DFT results

## TiPuCl₆ (space group C2/m)
r2SCAN+U+rVV10 results
volume: 26.4 Å3/atom

## Sr2Ga3Si (space group Fmmm)
DFT-r2SCAN results
plasma energy ħω_p: 2.42 eV
rms Fermi velocity ⟨v_F²⟩^(1/2): 4.82 ×10⁵ m/s
λ × ρ0: 43.4 ×10⁻¹⁶ Ω m²
min. plasma freq.: 2.01 eV
largest principal plasma frequency: 2.66 eV
resistivity × MFP along the best axis: 38.6 ×10⁻¹⁶ Ω m²

## Cr₃Mo₂V₄ (space group P-3m1)
DFT-r2SCAN results
DOS(EF): 0.75 per eV per atom

## Ir₃MnSc₂ (space group P6₃/mmc)
DFT-r2SCAN results
shortest Mn–Ir distance: 2.54 angstrom
shortest Sc–Ir distance: 2.92 angstrom

## CrInCl₄ (space group C2/c)
DFT-HSE06 results
theoretical energy band gap: 2.28 eV

## RbNaIn2Br8 (space group I-4m2)
r2SCAN+rVV10 results
energy above hull (E_hull): 84 meV atom⁻¹
energy of cohesion: 2.83 eV per atom
density ρ: 3.48 g cm⁻³

## InZr₃Hf₄ (space group Immm)
DFT-r2SCAN results
incompressibility: 103 GPa

## CuIr₄La₂P₃ (space group P-4m2)
DFT-r2SCAN results
G-modulus: 78.5 GPa
Young's modulus (Y): 207 GPa
Poisson's ratio ν: 0.32
density ρ: 11.8 g cm⁻³
modulus of hydrostatic compression: 187 GPa
universal anisotropy index A^U: 0.10

## Al₂GaCa₈ (space group C2/m)
DFT-r2SCAN results
plasma energy ħω_p: 1.77 eV
rms Fermi velocity ⟨v_F²⟩^(1/2): 3.68 ×10⁵ m/s
λ × ρ0: 61.0 ×10⁻¹⁶ Ω m²
min. plasma freq.: 1.17 eV
largest principal plasma frequency: 2.26 eV
resistivity × MFP along the best axis: 38.0 ×10⁻¹⁶ Ω m²

## CaTa6Sn6 (space group P6/mmm)
DFT-r2SCAN results
absorptive part of the interband relative permittivity at 3 eV: 14
absorptive part of the interband relative permittivity at 5 eV: 13

## AcCeK₂Te₄ (space group P2/m)
r2SCAN+rVV10 results
energy above hull (E_hull): 4 meV atom⁻¹
energy of cohesion: 4.21 eV per atom
density ρ: 5.05 g cm⁻³
ΔEf with SOC: -1.701 eV per atom

## WMo2Fe (space group Cmmm)
DFT-r2SCAN results
G-modulus: 118 GPa
Young's modulus (Y): 304 GPa
Poisson's ratio ν: 0.29
density ρ: 12.1 g cm⁻³
modulus of hydrostatic compression: 245 GPa
universal anisotropy index A^U: 0.03

## YVRu2 (space group P4/mmm)
DFT-r2SCAN results
mean atoms-in-molecules (AIM) basin volume for Y: 14.1 Å^3
mean atoms-in-molecules (AIM) basin volume for V: 9.7 Å^3
mean atoms-in-molecules (AIM) basin volume for Ru: 20.8 Å^3

## RbTl2CrBr6 (space group R-3)
DFT-HSE06 results
max. abs. magnetic moment per Cr atom (within atomic spheres): 2.92 μ_B

## Ti₂LiI₆ (space group P-1)
r2SCAN+U+rVV10 results
3d-projected electron count per Ti site in the occupied bands: 2.6
mean energy of the filled titanium 3d states measured from the valence band edge: -1.78 eV
5p-projected electron count per I site in the occupied bands: 5.4
mean energy of the filled iodine 5p states measured from the valence band edge: -2.80 eV

## barium monoxide (space group P6₃/mmc)
DFT-r2SCAN results
mean atoms-in-molecules (AIM) charge on Ba: 1.47 e
mean atoms-in-molecules (AIM) charge on O: -1.47 e